At the GGA-PBEsol level, the (010) surface of Ti2CrN3 (Immm) (6.3 Å film) shows a workfunction of 3.38 eV.
According to PBE+D3(BJ), In2SeS (R3m, rhombohedral) has an E_form of -0.53 eV atom⁻¹.
According to GGA-PBEsol, the neutral hydrogen interstitial in Hg4STe3 (Pmm2, orthorhombic) (32-atom cell) has a largest host-atom relaxation distance of 0.842 Å.
According to GGA-PBE, mercury substituting for gold in Pd-Au compound PdAu (R-3m, rhombohedral) (1 in 16) (remark: doubtful: it includes the strain energy of another functional's geometry) has an energy of substitution of -1.23 eV.
According to HSE06@PBE, Pb3SSe2 (Immm) has a computed VBM–CBM gap of 0.77 eV.
According to HSE, the (100) surface plane of In2AlSb3 (indium aluminum antimonide) (I-4m2, tetragonal) (9.1 Å film) has a valence band maximum below the vacuum level of 5.03 eV.
According to HSE, the (001) surface plane of rutile-type silicon(IV) oxide (12.1 Å film) has a valence band maximum below the vacuum level of 7.79 eV. When SiO2 (amorphous) is measured, the ionisation energy is 9.4 eV.
According to MACE-MPA-0 (machine-learned potential), a neutral zinc monovacancy in Mg3ZnO4 (magnesium zinc oxide) (R-3m, rhombohedral) (32-atom cell, from the pure elements) has a formation energy E_f of 3.57 eV.